Simulation summary

compound; system; functional; remark; energy barrier for the back reaction from the adsorbed product complex [eV]
(101) face of low cristobalite (SiO2) bearing 4.9 F atoms per nm²; "etch step (*O)2SiF2 + HF(g) + NH3(g) → (*O)SiF3 + *OH + NH3(g) (HF breaking the Si-O back bond, with NH3 as the proton's relay; once the site has reacted with 1 HF), supercell cross-section 1.63 nm²"; HSE06-D3(BJ)//r2SCAN+rVV10 with a CCSD(T) cluster correction; "r2SCAN+rVV10 missed its lab check on barriers; a barrierless path may exist; a higher saddle may lie on the way; the saddle covers only a later part of the step; the saddle covers only part of the step"; 0.25